Task: estimate the DFT-r2SCAN result for monoclinic Y4N2Te3 (space group P21/c).
Answer: total magnetic moment per atom 0.00 Bohr magnetons per atom

Task: estimate the DFT-HSE06 result for K6Si2H5S4F (space group C2).
Answer: theoretical Eg^dir 4.94 eV, calculated density 1.78 g/cm3 and energy relative to competing phases 22 meV/atom

Task: estimate the r²SCAN+rVV10 result for cubic Tl4BrCl3 (space group Im-3m).
Answer: bulk elastic modulus 31 GPa

Q: What does DFT-r2SCAN give for monoclinic MnPt4 (space group C2/m)?
A: The calculated density is 18.41 g/cm3, the energy relative to competing phases is 25 meV/atom and the D(EF) is 0.85 per eV per atom.